First-principles data

At the DFT-PBEsol level, spinel magnesium gallium oxide (space group Fd-3m) shows a mass per unit volume of 5.188 g/cc, an average nearest-neighbour interatomic distance of 1.979 angstrom, a unit cell dimension a of 8.355 angstrom and a shortest Ga–X distance (X any atom) of 1.999 angstrom. When MgGa2O4 (Fd-3m) is measured, the density is 5.317 g/cm³ (spinel, single crystal, X-ray density) and a = 8.28 Å (spinel, polycrystal). According to DFT-PBE, orthorhombic HfGe3O8 (space group Immm) has a mass per unit volume of 6.867 g/cc, an average nearest-neighbour interatomic distance of 1.929 angstrom, a unit cell dimension a of 6.013 angstrom, a b-axis length of 6.423 angstrom, a length of lattice vector c of 6.566 angstrom and an average Ge-site bond length (6 nearest neighbors) of 1.942 angstrom. According to DFT-r2SCAN, hexagonal yttrium dicarbide (space group P6/mmm) has a mass per unit volume of 5.716 g/cc, an average nearest-neighbour interatomic distance of 2.111 angstrom, a unit cell dimension a of 3.229 angstrom, a length of lattice vector c of 3.633 angstrom and an average C-site bond length (3 nearest neighbors) of 1.864 angstrom. In the lab, YC2 (tetragonal, I4/mmm) shows a density of 4.53 g/cm³ (theoretical). At the DFT-PBEsol level, rutile nickel difluoride shows a mass per unit volume of 4.929 g/cc, an average nearest-neighbour interatomic distance of 1.981 angstrom, a unit cell dimension a of 4.629 angstrom, a length of lattice vector c of 3.041 angstrom and an average Ni-site bond length (6 nearest neighbors) of 1.991 angstrom. As measured, NiF2 (P42/mnm) has a density of 4.7 g/cm³ (298 K) and a = 4.651, c = 3.084 Å (tetragonal). At the DFT-PBE level, orthorhombic Pt2Ge (space group Pnma) shows a mass per unit volume of 16.02 g/cc, an average nearest-neighbour interatomic distance of 2.483 angstrom, a unit cell dimension a of 6.762 angstrom, a b-axis length of 3.474 angstrom, a length of lattice vector c of 8.166 angstrom and an average Pt-site bond length (13 nearest neighbors) of 2.940 angstrom. At the DFT-PBEsol level, orthorhombic Cd2NbC2 (space group Imm2) shows a mass per unit volume of 6.104 g/cc, an average nearest-neighbour interatomic distance of 2.181 angstrom, a unit cell dimension a of 3.175 angstrom, a b-axis length of 8.576 angstrom, a length of lattice vector c of 6.828 angstrom and an average Nb-site bond length (4 nearest neighbors) of 2.126 angstrom. According to DFT-PBE, monoclinic Mg10Al3Cd (space group Cm) has a mass per unit volume of 2.381 g/cc, an average nearest-neighbour interatomic distance of 2.890 angstrom, a unit cell dimension a of 15.54 angstrom, a b-axis length of 6.136 angstrom, a length of lattice vector c of 7.202 angstrom and a lattice angle β of the conventional cell of 117.5 degrees. At the DFT-PBEsol level, YSc2GaN4 (space group I4/mmm) shows a mass per unit volume of 5.414 g/cc, an average nearest-neighbour interatomic distance of 2.173 angstrom, a unit cell dimension a of 4.601 angstrom, a length of lattice vector c of 8.825 angstrom and an average Ga-site bond length (6 nearest neighbors) of 2.229 angstrom. At the DFT-PBE level, cubic Cu3AgBr4 (space group P-43m) (-1% biaxial strain in the (001) plane) shows a mass per unit volume of 5.057 g/cc, an average nearest-neighbour interatomic distance of 2.522 angstrom, a shortest Ag nearest-neighbour distance of 2.701 angstrom, a largest Ag–ligand distance in the first coordination shell of 2.701 angstrom and a (001) out-of-plane strain of 1.544 %. At the rev-vdW-DF2 level, WCrO6 (space group P21/m) shows a mass per unit volume of 5.644 g/cc, an average nearest-neighbour interatomic distance of 1.728 angstrom, a unit cell dimension a of 3.896 angstrom, a b-axis length of 3.621 angstrom, a length of lattice vector c of 13.84 angstrom and a lattice angle β of the conventional cell of 90.06 degrees. At the DFT-PBE level, tetragonal Y2NiSiO6 (space group P4/mmm) shows a mass per unit volume of 5.783 g/cc, an average nearest-neighbour interatomic distance of 1.945 angstrom, a unit cell dimension a of 3.692 angstrom, a length of lattice vector c of 7.596 angstrom and an average Y-site bond length (12 nearest neighbors) of 2.645 angstrom. At the DFT-r2SCAN level, orthorhombic aurous iodide (space group Cmcm) shows a mass per unit volume of 9.297 g/cc, an average nearest-neighbour interatomic distance of 2.917 angstrom, a unit cell dimension a of 4.098 angstrom, a b-axis length of 14.23 angstrom and an average Au-site bond length (9 nearest neighbors) of 3.184 angstrom. As measured, AuI (P42/ncm) has a density of 8.25 g/cm³ (293 K, pycnometry). At the DFT-PBEsol level, hexagonal LiMg2 (space group P-6m2) shows a mass per unit volume of 1.436 g/cc, an average nearest-neighbour interatomic distance of 3.068 angstrom, a unit cell dimension a of 3.132 angstrom, a length of lattice vector c of 15.12 angstrom and a shortest Mg–X distance (X any atom) of 3.049 angstrom. At the DFT (LDA) level, hexagonal WBC (space group P-6m2) shows a mass per unit volume of 13.03 g/cc, an average nearest-neighbour interatomic distance of 1.911 angstrom, a unit cell dimension a of 2.734 angstrom, a length of lattice vector c of 4.070 angstrom and an average W-site bond length (12 nearest neighbors) of 2.575 angstrom. At the DFT-r2SCAN level, cubic SbNa3 (space group Fm-3m) shows a mass per unit volume of 3.075 g/cc, an average nearest-neighbour interatomic distance of 3.222 angstrom, a unit cell dimension a of 7.441 angstrom and an average Na-site bond length (8 nearest neighbors) of 3.222 angstrom. In experiments on SbNa3 (hexagonal, P63/mmc), the density is 2.67 g/cm³ (calculated from crystal structure). At the DFT-PBE level, L12 Pt3Ni (space group Pm-3m) (remark: not the ground state) shows a mass per unit volume of 18.38 g/cc, an average nearest-neighbour interatomic distance of 2.740 angstrom, a unit cell dimension a of 3.875 angstrom and an average Pt-site bond length (12 nearest neighbors) of 2.740 angstrom. According to DFT-r2SCAN, AlB3N2Sb2 (space group Cm) has a mass per unit volume of 5.250 g/cc, an average nearest-neighbour interatomic distance of 1.782 angstrom, a unit cell dimension a of 12.77 angstrom, a b-axis length of 2.798 angstrom, a length of lattice vector c of 6.587 angstrom and a lattice angle β of the conventional cell of 117.2 degrees. At the DFT-PBE level, orthorhombic HfTaZr2Si4 (space group Pmmm) shows a mass per unit volume of 7.779 g/cc, an average nearest-neighbour interatomic distance of 2.686 angstrom, a unit cell dimension a of 3.831 angstrom, a b-axis length of 4.802 angstrom, a length of lattice vector c of 7.592 angstrom and an average Zr-site bond length (12 nearest neighbors) of 2.943 angstrom. According to PBE+D3(BJ), trigonal ReMoSe2S2 (space group P3m1) has a mass per unit volume of 7.696 g/cc, an average nearest-neighbour interatomic distance of 2.437 angstrom, a unit cell dimension a of 3.184 angstrom, a length of lattice vector c of 12.39 angstrom and an average Re-site bond length (6 nearest neighbors) of 2.469 angstrom. At the DFT-PBE level, rhombohedral Ba3Mg2HgB3O9F3 (space group R3) shows a mass per unit volume of 4.826 g/cc, an average nearest-neighbour interatomic distance of 1.764 angstrom, a unit cell dimension a of 9.047 angstrom, a length of lattice vector c of 13.03 angstrom and an average Hg-site bond length (3 nearest neighbors) of 2.210 angstrom. According to PBE+D3(BJ), trigonal antimony(III) iodide (space group P-31m) has a mass per unit volume of 5.148 g/cc, an average nearest-neighbour interatomic distance of 3.032 angstrom, a unit cell dimension a of 7.373 angstrom, a length of lattice vector c of 6.886 angstrom and an average Sb-site bond length (6 nearest neighbors) of 3.032 angstrom. In experiments on SbI3 (trigonal (red), AsI3 type, R-3), the density is 4.93 g/cm³ (powder, 298 K, X-ray density). According to DFT (LDA), monoclinic Li2TaNbO6 (space group C2/c) has a mass per unit volume of 5.587 g/cc, an average nearest-neighbour interatomic distance of 1.969 angstrom, a unit cell dimension a of 4.992 angstrom, a b-axis length of 9.522 angstrom, a length of lattice vector c of 9.864 angstrom and a lattice angle β of the conventional cell of 103.3 degrees. According to DFT-PBEsol, pyrite-type CdSe2 (-1% biaxial strain in the (001) plane) has a mass per unit volume of 6.263 g/cc, an average nearest-neighbour interatomic distance of 2.509 angstrom, a shortest Se nearest-neighbour distance of 2.378 angstrom, a largest Se–ligand distance in the first coordination shell of 2.378 angstrom and a (001) out-of-plane strain of 1.184 %. According to rVV10, orthorhombic plumbous oxide (space group Pmn2_1) has a mass per unit volume of 9.503 g/cc, an average nearest-neighbour interatomic distance of 2.276 angstrom, a unit cell dimension a of 3.574 angstrom, a b-axis length of 6.023 angstrom, a length of lattice vector c of 3.624 angstrom and an average Pb-site bond length (3 nearest neighbors) of 2.377 angstrom. Experimentally, PbO (phase not stated) has a density of 9.3 g/cm³. According to DFT-PBEsol, tetragonal CsKAgTlCl6 (space group P4/nmm) has a mass per unit volume of 4.094 g/cc, an average nearest-neighbour interatomic distance of 2.803 angstrom, a unit cell dimension a of 7.389 angstrom, a length of lattice vector c of 10.35 angstrom and an average Tl-site bond length (6 nearest neighbors) of 2.620 angstrom. At the DFT-PBEsol level, cubic VNi2Si (space group Fm-3m) shows a mass per unit volume of 7.230 g/cc, an average nearest-neighbour interatomic distance of 2.447 angstrom, a unit cell dimension a of 5.651 angstrom and an average V-site bond length (8 nearest neighbors) of 2.447 angstrom. According to DFT-PBEsol, L11 NiCu (space group R-3m) has a mass per unit volume of 9.421 g/cc, an average nearest-neighbour interatomic distance of 2.474 angstrom, a unit cell dimension a of 2.474 angstrom, a length of lattice vector c of 12.20 angstrom and an average Ni-site bond length (12 nearest neighbors) of 2.479 angstrom. At the DFT-PBE level, tetragonal Al2TaRu3 (space group P4/mmm) shows a mass per unit volume of 10.31 g/cc, an average nearest-neighbour interatomic distance of 2.644 angstrom, a unit cell dimension a of 3.090 angstrom, a length of lattice vector c of 9.075 angstrom and an average Al-site bond length (8 nearest neighbors) of 2.646 angstrom. At the DFT-PBE level, monoclinic PtTi3GeSi3 (space group Pm) shows a mass per unit volume of 6.395 g/cc, an average nearest-neighbour interatomic distance of 2.554 angstrom, a unit cell dimension a of 5.877 angstrom, a b-axis length of 3.238 angstrom, a length of lattice vector c of 6.763 angstrom and a lattice angle β of the conventional cell of 90.26 degrees. At the DFT-PBE level, tetragonal hafnium(IV) silicate (space group P-4m2) shows a mass per unit volume of 7.214 g/cc, an average nearest-neighbour interatomic distance of 1.878 angstrom, a unit cell dimension a of 3.326 angstrom, a length of lattice vector c of 5.628 angstrom and an average Si-site bond length (4 nearest neighbors) of 1.814 angstrom. Measurements on HfSiO4 (phase not stated) find a density of 6.97 g/cm³. According to DFT-PBEsol, cubic Ti3YN (space group Pm-3m) has a mass per unit volume of 5.238 g/cc, an average nearest-neighbour interatomic distance of 2.315 angstrom, a unit cell dimension a of 4.275 angstrom and an average Y-site bond length (12 nearest neighbors) of 3.023 angstrom. At the DFT-PBEsol level, tetragonal PbVO3 (spins alternating (100) planes) shows a mass per unit volume of 7.663 g/cc and an average nearest-neighbour interatomic distance of 1.928 angstrom.